Relaxed structures from a DFT study of Y on Ir's site at the 1/2⟨110⟩ 60° dislocation in Ir (Fm-3m)

They can include metastable forms and reference structures, such as a clean host or a free molecule. Learned potentials proposed many of the starting structures, and made any amorphous part.

The defect in the dipole's cell (Ir629Y), relaxed in PBEsol with the first 426 atoms held:
630
Lattice="41.2196 0 -0.6772 1.2199 26.5685 0.7014 0 0 8.1259" pbc="T T T"
Ir 24.336 1.26 -0.314
Ir 26.027 3.374 -0.24
Ir 32.51 5.323 -0.163
Ir 27.737 5.492 -0.171
Ir 22.82 5.698 -0.175
Ir 37.247 5.254 -0.142
Ir 34.148 7.5 -0.118
Ir 38.822 7.468 -0.115
Ir 29.502 7.641 -0.119
Ir 24.94 7.872 -0.109
Ir 20.484 8.04 -0.073
Ir 35.735 9.694 -0.085
Ir 40.367 9.702 -0.11
Ir 31.114 9.81 -0.072
Ir 26.536 10.019 -0.053
Ir 16.011 7.983 0.024
Ir 21.998 10.23 -0.01
Ir 28.119 12.183 -0.007
Ir 23.564 12.403 0.025
Ir 17.475 10.246 0.074
Ir 19.005 12.484 0.07
Ir 25.146 14.57 0.064
Ir 15.953 14.682 0.139
Ir 20.551 14.695 0.09
Ir 26.728 16.74 0.107
Ir 22.118 16.889 0.12
Ir 12.946 10.178 0.213
Ir 14.444 12.432 0.158
Ir 11.351 14.57 0.23
Ir 23.715 19.074 0.159
Ir 25.382 21.24 0.206
Ir 11.497 7.925 0.259
Ir 9.859 12.287 0.304
Ir 27.056 23.379 0.269
Ir 23.893 25.694 0.313
Ir 8.376 9.992 0.387
Ir 5.27 12.09 0.448
Ir 6.76 14.384 0.36
Ir 2.274 7.549 0.544
Ir 6.922 7.704 0.468
Ir 3.773 9.811 0.503
Ir 3.997 3.19 0.607
Ir 0.762 5.301 0.563
Ir 5.506 5.436 0.586
Ir 7.292 1.122 0.678
Ir 8.803 3.365 0.669
Ir 10.305 5.602 0.677
Ir 12.145 1.304 0.775
Ir 17.028 1.386 0.948
Ir 13.699 3.519 0.879
Ir 21.9 1.357 1.022
Ir 18.641 3.585 1.041
Ir 26.766 1.15 1.052
Ir 28.447 3.265 1.122
Ir 23.597 3.489 1.104
Ir 15.245 5.711 1.092
Ir 34.88 5.274 1.2
Ir 39.614 5.263 1.228
Ir 30.131 5.398 1.186
Ir 25.317 5.599 1.183
Ir 20.22 5.746 1.175
Ir 36.484 7.469 1.239
Ir 41.159 7.496 1.235
Ir 31.819 7.558 1.235
Ir 27.206 7.746 1.238
Ir 18.258 8.008 1.315
Ir 22.705 7.995 1.259
Ir 33.421 9.737 1.276
Ir 38.051 9.682 1.26
Ir 28.818 9.905 1.289
Ir 24.265 10.141 1.319
Ir 30.401 12.073 1.334
Ir 19.733 10.259 1.379
Ir 25.842 12.299 1.363
Ir 21.284 12.469 1.398
Ir 27.432 14.466 1.405
Ir 22.851 14.649 1.43
Ir 6.988 25.452 1.382
Ir 13.752 7.978 1.495
Ir 15.216 10.219 1.49
Ir 16.726 12.467 1.462
Ir 13.652 14.636 1.533
Ir 18.251 14.704 1.465
Ir 24.428 16.827 1.468
Ir 15.171 16.891 1.512
Ir 19.802 16.921 1.481
Ir 12.038 19.034 1.535
Ir 26.037 19 1.513
Ir 16.707 19.131 1.51
Ir 21.382 19.122 1.511
Ir 8.789 21.141 1.481
Ir 13.537 21.285 1.504
Ir 18.272 21.353 1.531
Ir 10.291 23.387 1.456
Ir 15.081 23.522 1.514
Ir 11.82 25.629 1.454
Ir 12.154 12.372 1.579
Ir 9.054 14.484 1.645
Ir 10.546 16.768 1.584
Ir 7.398 18.868 1.626
Ir 23.007 21.306 1.554
Ir 24.653 23.467 1.613
Ir 19.867 23.557 1.579
Ir 16.652 25.742 1.564
Ir 21.483 25.749 1.647
Ir 9.222 7.81 1.74
Ir 10.664 10.097 1.656
Ir 7.565 12.187 1.735
Ir 26.309 25.604 1.682
Ir 6.079 9.893 1.807
Ir 1.602 3.119 1.934
Ir 3.131 5.362 1.928
Ir 4.603 7.618 1.871
Ir 1.461 9.747 1.895
Ir 2.972 12.011 1.86
Ir 4.875 1.031 1.997
Ir 6.399 3.274 1.99
Ir 7.892 5.521 1.958
Ir 9.719 1.218 2.072
Ir 11.224 3.461 2.081
Ir 14.583 1.353 2.225
Ir 19.468 1.397 2.347
Ir 16.165 3.555 2.34
Ir 12.782 5.647 2.277
Ir 24.336 1.26 2.395
Ir 21.138 3.581 2.435
Ir 26.027 3.374 2.469
Ir 32.51 5.323 2.546
Ir 27.737 5.492 2.538
Ir 17.706 5.741 2.507
Ir 22.82 5.698 2.534
Ir 37.247 5.254 2.567
Ir 34.148 7.5 2.59
Ir 38.822 7.468 2.594
Ir 29.502 7.641 2.589
Ir 24.94 7.872 2.6
Ir 20.484 8.04 2.636
Ir 35.735 9.694 2.624
Ir 40.367 9.702 2.598
Ir 31.114 9.81 2.636
Ir 16.011 7.983 2.732
Ir 26.536 10.019 2.656
Ir 21.998 10.23 2.698
Ir 28.119 12.183 2.702
Ir 23.564 12.403 2.733
Ir 17.475 10.246 2.783
Ir 19.005 12.484 2.778
Ir 25.146 14.57 2.772
Ir 15.953 14.682 2.848
Ir 20.551 14.695 2.799
Ir 26.728 16.74 2.816
Ir 17.486 16.921 2.847
Ir 22.118 16.889 2.828
Ir 11.166 21.22 2.848
Ir 7.888 23.301 2.78
Ir 12.688 23.464 2.837
Ir 9.407 25.544 2.772
Ir 12.946 10.178 2.922
Ir 14.444 12.432 2.867
Ir 11.351 14.57 2.938
Ir 12.857 16.839 2.896
Ir 9.711 18.96 2.923
Ir 14.371 19.093 2.871
Ir 19.045 19.142 2.863
Ir 23.715 19.074 2.867
Ir 25.382 21.24 2.915
Ir 15.905 21.333 2.87
Ir 20.639 21.343 2.898
Ir 17.475 23.554 2.904
Ir 14.233 25.7 2.857
Ir 11.497 7.925 2.968
Ir 9.859 12.287 3.013
Ir 8.244 16.68 2.993
Ir 27.056 23.379 2.977
Ir 22.258 23.529 2.953
Ir 23.893 25.694 3.022
Ir 19.07 25.762 2.969
Ir 8.376 9.992 3.096
Ir 6.76 14.384 3.069
Ir 6.922 7.704 3.177
Ir 3.773 9.811 3.212
Ir 5.27 12.09 3.156
Ir 3.997 3.19 3.316
Ir 0.762 5.301 3.272
Ir 5.506 5.436 3.295
Ir 2.274 7.549 3.253
Ir 7.292 1.122 3.386
Ir 8.803 3.365 3.377
Ir 10.305 5.602 3.386
Ir 12.145 1.304 3.484
Ir 13.699 3.519 3.587
Ir 17.028 1.386 3.657
Ir 21.9 1.357 3.731
Ir 18.641 3.585 3.749
Ir 26.766 1.15 3.761
Ir 28.447 3.265 3.831
Ir 23.597 3.489 3.813
Ir 15.245 5.711 3.801
Ir 34.88 5.274 3.908
Ir 39.614 5.263 3.937
Ir 30.131 5.398 3.894
Ir 25.317 5.599 3.892
Ir 20.22 5.746 3.883
Ir 36.484 7.469 3.947
Ir 41.159 7.496 3.944
Ir 31.819 7.558 3.943
Ir 27.206 7.746 3.947
Ir 18.258 8.008 4.023
Ir 22.705 7.995 3.968
Ir 33.421 9.737 3.985
Ir 38.051 9.682 3.968
Ir 28.818 9.905 3.998
Ir 24.265 10.141 4.028
Ir 30.401 12.073 4.043
Ir 19.733 10.259 4.088
Ir 25.842 12.299 4.071
Ir 21.284 12.469 4.106
Ir 27.432 14.466 4.114
Ir 22.851 14.649 4.139
Ir 6.988 25.452 4.091
Ir 13.752 7.978 4.203
Ir 15.216 10.219 4.199
Ir 16.726 12.467 4.17
Ir 13.652 14.636 4.241
Ir 18.251 14.704 4.174
Ir 24.428 16.827 4.177
Ir 15.171 16.891 4.221
Ir 19.802 16.921 4.19
Ir 12.038 19.034 4.244
Ir 26.037 19 4.222
Ir 16.707 19.132 4.218
Ir 21.382 19.122 4.219
Ir 8.789 21.141 4.19
Ir 13.537 21.285 4.213
Ir 18.272 21.353 4.239
Ir 10.291 23.387 4.164
Ir 15.081 23.522 4.222
Ir 11.82 25.629 4.163
Ir 12.154 12.372 4.288
Ir 10.546 16.768 4.292
Ir 7.398 18.868 4.335
Ir 23.007 21.306 4.263
Ir 24.653 23.467 4.322
Ir 19.867 23.557 4.287
Ir 16.652 25.742 4.273
Ir 9.222 7.81 4.449
Ir 10.664 10.097 4.365
Ir 7.565 12.187 4.444
Ir 9.054 14.484 4.353
Ir 26.309 25.604 4.39
Ir 21.483 25.749 4.355
Ir 6.079 9.893 4.516
Ir 1.602 3.119 4.642
Ir 3.131 5.362 4.637
Ir 4.603 7.618 4.579
Ir 1.461 9.747 4.604
Ir 2.972 12.011 4.569
Ir 4.875 1.031 4.705
Ir 6.399 3.274 4.699
Ir 7.892 5.521 4.667
Ir 9.719 1.218 4.78
Ir 11.224 3.461 4.79
Ir 14.583 1.353 4.933
Ir 16.165 3.555 5.048
Ir 12.782 5.647 4.985
Ir 24.336 1.26 5.103
Ir 19.468 1.397 5.056
Ir 21.138 3.581 5.144
Ir 26.027 3.374 5.178
Ir 27.737 5.492 5.246
Ir 17.706 5.741 5.216
Ir 22.82 5.698 5.243
Ir 32.51 5.323 5.254
Ir 37.247 5.254 5.275
Ir 34.148 7.5 5.299
Ir 38.822 7.468 5.302
Ir 29.502 7.641 5.298
Ir 24.94 7.872 5.308
Ir 20.484 8.04 5.344
Ir 35.735 9.694 5.333
Ir 40.367 9.702 5.307
Ir 31.114 9.81 5.345
Ir 16.011 7.983 5.441
Ir 26.536 10.019 5.365
Ir 21.998 10.23 5.407
Ir 28.119 12.183 5.411
Ir 23.564 12.403 5.442
Ir 17.475 10.246 5.492
Ir 19.005 12.484 5.487
Ir 25.146 14.57 5.481
Ir 20.551 14.695 5.508
Ir 26.728 16.74 5.525
Ir 22.118 16.889 5.537
Ir 7.888 23.301 5.489
Ir 12.688 23.464 5.546
Ir 9.407 25.544 5.481
Ir 12.946 10.178 5.63
Ir 14.444 12.432 5.576
Ir 11.351 14.57 5.647
Ir 15.953 14.682 5.556
Ir 12.857 16.839 5.605
Ir 17.486 16.921 5.556
Ir 9.711 18.96 5.631
Ir 14.371 19.093 5.58
Ir 19.045 19.142 5.572
Ir 23.715 19.074 5.576
Ir 11.166 21.22 5.557
Ir 25.382 21.24 5.623
Ir 15.905 21.333 5.579
Ir 20.639 21.343 5.607
Ir 17.475 23.554 5.613
Ir 14.233 25.7 5.565
Ir 11.497 7.925 5.676
Ir 9.859 12.287 5.722
Ir 8.244 16.68 5.702
Ir 27.056 23.379 5.686
Ir 22.258 23.529 5.662
Ir 23.893 25.694 5.73
Ir 19.07 25.762 5.678
Ir 8.376 9.992 5.804
Ir 6.76 14.384 5.778
Ir 6.922 7.704 5.885
Ir 3.773 9.811 5.921
Ir 5.27 12.09 5.865
Ir 3.997 3.19 6.024
Ir 0.762 5.301 5.981
Ir 5.506 5.436 6.003
Ir 2.274 7.549 5.961
Ir 7.292 1.122 6.095
Ir 8.803 3.365 6.086
Ir 10.305 5.602 6.094
Ir 12.145 1.304 6.192
Ir 13.699 3.519 6.296
Ir 17.028 1.386 6.366
Ir 21.9 1.357 6.439
Ir 26.766 1.15 6.47
Ir 28.447 3.265 6.539
Ir 23.597 3.489 6.521
Ir 18.641 3.585 6.458
Ir 15.245 5.711 6.509
Ir 34.88 5.274 6.617
Ir 39.614 5.263 6.645
Ir 30.131 5.398 6.603
Ir 25.317 5.599 6.6
Ir 20.22 5.746 6.592
Ir 36.484 7.469 6.656
Ir 41.159 7.496 6.652
Ir 31.819 7.558 6.652
Ir 27.206 7.746 6.655
Ir 18.258 8.008 6.732
Ir 22.705 7.995 6.677
Ir 33.421 9.737 6.694
Ir 38.051 9.682 6.677
Ir 28.818 9.905 6.707
Ir 24.265 10.141 6.737
Ir 19.733 10.259 6.796
Ir 30.401 12.073 6.752
Ir 25.842 12.299 6.78
Ir 21.284 12.469 6.815
Ir 27.432 14.466 6.823
Ir 22.851 14.649 6.848
Ir 6.988 25.452 6.799
Ir 13.752 7.978 6.912
Ir 15.216 10.219 6.908
Ir 16.726 12.467 6.879
Ir 18.251 14.704 6.882
Ir 24.428 16.827 6.886
Ir 15.171 16.891 6.929
Ir 19.802 16.921 6.899
Ir 26.037 19 6.931
Ir 16.707 19.132 6.927
Ir 21.382 19.122 6.928
Ir 8.789 21.141 6.899
Ir 13.537 21.285 6.922
Ir 18.272 21.353 6.948
Ir 10.291 23.387 6.873
Ir 15.081 23.522 6.931
Ir 11.82 25.629 6.871
Ir 12.154 12.372 6.997
Ir 13.652 14.636 6.95
Ir 10.546 16.768 7.001
Ir 7.398 18.868 7.043
Ir 12.038 19.034 6.952
Ir 23.007 21.306 6.971
Ir 24.653 23.467 7.03
Ir 19.867 23.557 6.996
Ir 16.652 25.742 6.982
Ir 10.664 10.097 7.074
Ir 9.054 14.484 7.062
Ir 26.309 25.604 7.099
Ir 21.483 25.749 7.064
Ir 9.222 7.81 7.158
Ir 6.079 9.893 7.224
Ir 7.565 12.187 7.153
Ir 3.131 5.362 7.346
Ir 4.603 7.618 7.288
Ir 1.461 9.747 7.313
Ir 2.972 12.011 7.277
Ir 4.875 1.031 7.414
Ir 1.602 3.119 7.351
Ir 6.399 3.274 7.407
Ir 7.892 5.521 7.376
Ir 9.719 1.218 7.489
Ir 11.224 3.461 7.498
Ir 14.583 1.353 7.642
Ir 12.782 5.647 7.694
Ir 19.468 1.397 7.765
Ir 16.165 3.555 7.757
Ir 21.138 3.581 7.852
Ir 17.706 5.741 7.925
Ir 7.888 23.301 8.198
Ir 9.407 25.544 8.19
Ir 12.857 16.839 8.313
Ir 17.486 16.921 8.265
Ir 9.711 18.96 8.34
Ir 14.371 19.093 8.289
Ir 19.045 19.142 8.28
Ir 11.166 21.22 8.266
Ir 15.905 21.333 8.287
Ir 20.639 21.343 8.316
Ir 12.688 23.464 8.254
Ir 17.475 23.554 8.321
Ir 14.233 25.7 8.274
Ir 8.244 16.68 8.411
Ir 22.258 23.529 8.371
Ir 19.07 25.762 8.387
Ir 34.01 0.884 -0.262
Ir 29.182 1.05 -0.292
Ir 38.837 0.844 -0.183
Ir 35.644 3.055 -0.191
Ir 30.852 3.177 -0.223
Ir 40.426 3.067 -0.13
Ir 37.292 11.891 -0.065
Ir 38.835 14.098 -0.06
Ir 40.35 16.358 -0.069
Ir 41.816 18.61 -0.063
Ir 32.689 11.982 -0.032
Ir 34.265 14.15 0.001
Ir 29.713 14.358 0.037
Ir 35.827 16.314 0.028
Ir 31.302 16.528 0.082
Ir 37.349 18.438 0.128
Ir 32.912 18.684 0.137
Ir 28.351 18.904 0.156
Ir 34.964 20.866 0.233
Ir 30.136 21.057 0.209
Ir 40.3 20.878 0.297
Ir 31.868 23.182 0.284
Ir 28.722 25.504 0.338
Ir 3.671 16.474 0.441
Ir 36.73 23.03 0.356
Ir 38.44 25.193 0.43
Ir 33.569 25.302 0.369
Ir 2.178 14.208 0.515
Ir 41.786 23.07 0.497
Ir 2.462 0.953 0.605
Ir 0.674 11.947 0.552
Ir 36.428 0.84 1.124
Ir 31.596 0.96 1.074
Ir 33.25 3.103 1.146
Ir 38.032 3.045 1.19
Ir 34.989 11.919 1.309
Ir 39.596 11.897 1.265
Ir 36.548 14.096 1.333
Ir 41.113 14.147 1.254
Ir 38.108 16.268 1.347
Ir 3.977 20.99 1.333
Ir 2.132 25.284 1.279
Ir 31.99 14.248 1.374
Ir 33.568 16.412 1.413
Ir 39.56 18.628 1.381
Ir 5.482 23.212 1.39
Ir 29.021 16.637 1.451
Ir 35.13 18.563 1.472
Ir 30.642 18.797 1.501
Ir 37.717 20.83 1.59
Ir 32.513 20.953 1.585
Ir 27.746 21.151 1.566
Ir 29.446 23.284 1.63
Ir 5.953 16.578 1.71
Ir 39.274 23.003 1.727
Ir 34.293 23.067 1.662
Ir 31.14 25.403 1.702
Ir 4.47 14.284 1.792
Ir 2.849 18.651 1.843
Ir 35.993 25.246 1.763
Ir 0.041 0.884 1.91
Ir 1.395 16.405 1.883
Ir 40.896 25.223 1.863
Ir 34.014 0.877 2.447
Ir 29.18 1.051 2.417
Ir 38.841 0.845 2.525
Ir 35.641 3.058 2.518
Ir 30.85 3.176 2.485
Ir 1.528 20.937 2.471
Ir 40.425 3.067 2.579
Ir 37.293 11.889 2.645
Ir 40.357 16.37 2.632
Ir 41.82 18.612 2.639
Ir 32.691 11.984 2.676
Ir 38.836 14.102 2.655
Ir 34.265 14.156 2.711
Ir 29.713 14.358 2.746
Ir 35.834 16.327 2.738
Ir 3.049 23.129 2.665
Ir 4.561 25.361 2.694
Ir 31.3 16.524 2.791
Ir 37.349 18.518 2.784
Ir 32.896 18.67 2.846
Ir 6.398 21.056 2.806
Ir 28.354 18.904 2.865
Ir 35.162 20.878 2.929
Ir 30.135 21.058 2.919
Ir 40.253 20.879 2.981
Ir 36.813 22.992 3.045
Ir 31.867 23.185 2.991
Ir 28.722 25.505 3.047
Ir 3.672 16.473 3.15
Ir 5.112 18.754 3.077
Ir 38.454 25.195 3.144
Ir 33.559 25.31 3.072
Ir 2.179 14.205 3.222
Ir 41.793 23.062 3.205
Ir 2.46 0.951 3.313
Ir 0.675 11.946 3.261
Ir 36.43 0.841 3.834
Ir 31.596 0.959 3.787
Ir 38.033 3.045 3.899
Ir 33.25 3.103 3.85
Ir 34.989 11.92 4.017
Ir 39.596 11.898 3.972
Ir 36.549 14.1 4.042
Ir 41.112 14.149 3.961
Ir 38.109 16.288 4.03
Ir 3.968 20.993 4.037
Ir 2.128 25.281 3.987
Ir 31.989 14.248 4.085
Ir 33.568 16.411 4.124
Ir 39.563 18.63 4.111
Ir 5.489 23.212 4.097
Ir 29.021 16.638 4.161
Ir 35.126 18.57 4.182
Ir 30.643 18.799 4.217
Ir 37.745 20.796 4.236
Ir 32.512 20.952 4.253
Ir 27.749 21.15 4.272
Ir 34.299 23.077 4.348
Ir 29.449 23.284 4.338
Ir 5.953 16.577 4.419
Ir 35.985 25.257 4.435
Ir 31.141 25.403 4.411
Ir 4.469 14.285 4.501
Ir 39.265 22.994 4.475
Ir 0.039 0.883 4.615
Ir 1.397 16.403 4.59
Ir 2.853 18.648 4.55
Ir 40.887 25.223 4.567
Ir 29.182 1.05 5.126
Ir 38.833 0.841 5.233
Ir 34.011 0.886 5.16
Ir 35.644 3.055 5.226
Ir 30.851 3.177 5.194
Ir 1.552 20.935 5.172
Ir 40.425 3.066 5.288
Ir 40.351 16.36 5.337
Ir 41.823 18.605 5.34
Ir 37.292 11.891 5.354
Ir 32.69 11.982 5.384
Ir 38.834 14.1 5.363
Ir 34.264 14.151 5.42
Ir 35.828 16.324 5.446
Ir 37.351 18.452 5.433
Ir 3.06 23.132 5.378
Ir 4.564 25.362 5.402
Ir 29.713 14.358 5.455
Ir 31.302 16.529 5.499
Ir 6.396 21.056 5.513
Ir 32.914 18.692 5.561
Ir 28.351 18.904 5.574
Ir 34.924 20.862 5.623
Ir 30.135 21.057 5.631
Ir 40.316 20.864 5.674
Ir 36.696 23.054 5.726
Ir 31.866 23.183 5.7
Ir 5.11 18.753 5.788
Ir 38.434 25.183 5.849
Ir 33.565 25.304 5.779
Ir 28.722 25.504 5.755
Ir 2.177 14.207 5.932
Ir 3.671 16.474 5.861
Ir 41.795 23.073 5.902
Ir 2.464 0.954 6.022
Ir 0.674 11.947 5.969
Ir 36.42 0.836 6.542
Ir 31.599 0.955 6.493
Ir 38.032 3.044 6.608
Ir 33.251 3.101 6.561
Ir 34.989 11.921 6.725
Ir 39.595 11.899 6.681
Ir 36.55 14.107 6.749
Ir 41.112 14.149 6.671
Ir 3.969 20.988 6.749
Ir 2.142 25.285 6.692
Ir 31.99 14.249 6.792
Ir 38.1 16.32 6.756
Ir 33.568 16.413 6.831
Ir 39.584 18.602 6.799
Ir 5.479 23.21 6.806
Ir 29.023 16.639 6.869
Ir 35.173 18.585 6.891
Ir 30.644 18.799 6.922
Y 37.644 20.803 6.97
Ir 32.557 20.969 6.988
Ir 27.758 21.151 6.982
Ir 29.456 23.284 7.048
Ir 5.954 16.578 7.127
Ir 34.321 23.081 7.071
Ir 31.141 25.403 7.12
Ir 4.469 14.284 7.21
Ir 39.386 23.058 7.184
Ir 36.002 25.225 7.164
Ir 0.042 0.886 7.325
Ir 1.393 16.402 7.301
Ir 2.846 18.652 7.263
Ir 40.951 25.26 7.283
Ir 1.488 20.933 7.875
Ir 3.044 23.121 8.084
Ir 4.559 25.359 8.112
Ir 6.396 21.057 8.221
Ir 5.109 18.755 8.496
